Simulation summary

Crystal, System, Method, Remark, Result
ilmenite-type PbHfO3, "stress-free, space group R-3", r2SCAN+rVV10, not checked against measurements; the ilmenite-type cell's phonons weren't tested, mean bond length of Pb 2.291 Å; effective coordination number of Pb 3; mean bond length of Hf 2.083 Å; effective coordination number of Hf 6
InGaZnO₄ quenched into the amorphous state at 270 K ps⁻¹, "In atom (bonded to 5 O at 2.07 to 2.30 Å), non-defective cell, melt-quench realization 5", r2SCAN with semicore states, "such values missed their lab check, which had only other elements; a learned potential made the glass", quadrupole coupling C_Q of ¹¹⁵In 209 MHz